DFT results

When CsLiMgTe2 [I-4m2] is calculated with HSE06, the calculated E_g^dir is 3.304 eV.

We ran r2SCAN on cubic MgTiIrGa [F-43m] and found that its elastic constant C44 is 117.3 GPa and its ν_H is 0.327.

We ran PET-MAD-S 1.6 (machine-learned potential) on tetragonal NbRh2Al3 [P4/mmm] and found that its G_VRH is 89.49 GPa, its Young's modulus (Voigt–Reuss–Hill average) is 227.7 GPa, its elastic constant C11 is 289.4 GPa, its elastic constant C12 is 89.54 GPa, its elastic constant C13 is 122.1 GPa and its elastic constant C33 is 253.7 GPa.

When tetragonal HfAg5 [P4/mmm] (+2% (001) biaxial strain, out-of-plane dimension fixed) is calculated with PBEsol+SOC, the density of states within about 0.2 eV of the Fermi energy is 0.575 states/eV per atom.

We ran PBEsol on tetragonal ZnIn2SiP4 [I-42m] and found that its lowest ω_opt(Γ) (< 0 if imaginary) is 79.75 cm^-1.

We ran PET-OMat-S (machine-learned potential) on hexagonal MnAl5 [P-62m] (+1.5% equibiaxial strain in (0001)) (remark: without LO-TO splitting) and found that its maximum zone-center phonon frequency (no LO-TO splitting) is 400 cm^-1.

We ran PBEsol on monoclinic HgSc2Se2Te2 [C2] (using the HgGa2Se2Te2 cell parameters) and found that its lowest ω_opt(Γ) (< 0 if imaginary) is 20.18 cm^-1.

When rhombohedral CaLa2VO6 [R-3] is calculated with PBEsol (remark: without LO-TO splitting), the maximum zone-center phonon frequency (no LO-TO splitting) is 680 cm^-1.